DFT results

- V2SrO6 (No. 12), biaxial ε∥ = +1.6%, (010) plane: r2SCAN+D3(BJ) E_strain 2.381 meV/atom, half-trace of the in-plane stress tensor (compression negative) 1.700 GPa